Simulation summary

With r²SCAN+rVV10, we obtain for orthorhombic MgTiGeO$_5$ (Amm2) a CBM effective mass of 1.12 mₑ.
Calculations on pyrite-type CdSe$_2$ (Pa$\bar{3}$) ((001) in-plane biaxial strain of -1%) with PBEsol yield a CBM effective mass of 0.38 mₑ.
Calculations on Mg3CdHgSSe4 (Pm) (+2.4% biaxial strain in the (001) plane, other dimensions held) with PBEsol yield a CBM effective mass of 0.09 mₑ.
With PBEsol, we obtain for hexagonal ordered MoS$_{0.5}$Se$_{1.5}$ (P$\bar{6}$m2) ((0001) in-plane biaxial strain of -1%) a CBM effective mass of 0.60 mₑ.
With LDA, we obtain for zinc-blende Si$_{0.5}$Ge$_{0.5}$ (uniaxial strain ε = +1% along [111]) (remark: doubtful: the k-points may have missed a band edge, or a crossing of bands) a CBM effective mass of 0.28 mₑ.
With PBEsol, we obtain for orthorhombic HInO$_2$ (Pmn2$_1$) (uniaxial strain ε = -1.5% along [001]) a CBM effective mass of 0.23 mₑ.
With PBE, we obtain for tetragonal InBN$_2$ (P$\bar{4}$m2) a CBM effective mass of 0.14 mₑ.
Calculations on Hg2ZnTe3 (C2) with PBE+D3(BJ) (remark: doubtful: the gap is so narrow that the bands may be inverted) yield a CBM effective mass of 0.23 mₑ.
Calculations on LaYGa2O6 (P4/mmm) (at 6 GPa) with rSCAN yield a CBM effective mass of 0.56 mₑ.
With LDA, we obtain for triclinic SnGeS$_3$Se (P1) a CBM effective mass of 0.25 mₑ.
Calculations on tetragonal MgSnO$_2$ (P4/nmm) with r2SCAN yield a CBM effective mass of 0.47 mₑ.
With r2SCAN, we obtain for Cd3Zn2Se5 (R3m) (+1.5% biaxial strain in the (11-20) plane) a CBM effective mass of 0.10 mₑ.
With PBEsol, we obtain for rhombohedral Zn$_2$HfSnO$_6$ (R3) ((11$\bar{2}$0) biaxial strain, ε$_∥$ = +1.6%, ε$_⊥$ = 0) a CBM effective mass of 0.28 mₑ.
With PBE, we obtain for tetragonal BaCaZr$_2$O$_6$ (P4/mmm) a CBM effective mass of 0.52 mₑ.
With PBE, we obtain for monoclinic rubidium molybdate (under uniaxial strain of +2.25% in the [100] direction, other dimensions fixed) (remark: doubtful) a CBM effective mass of 2.14 mₑ.
Calculations on orthorhombic ordered Sn$_{0.75}$Ge$_{0.25}$O$_2$ (Pmmm) ((001) in-plane biaxial strain of -0.5%) with LDA yield a CBM effective mass of 0.17 mₑ.